Within DFT (LDA), rhombohedral Nb4Te3 (R-3m) is found to have a density of states N(E) averaged over approximately EF ± 0.2 eV of 1.035 states/eV per atom. tetragonal Hg4SeSTe2 (P4/mmm) (fixed Pb4SeSTe2 cell) was studied in DFT-PBEsol, where its density of states N(E) averaged over approximately EF ± 0.2 eV equals 0.711 states/eV per atom.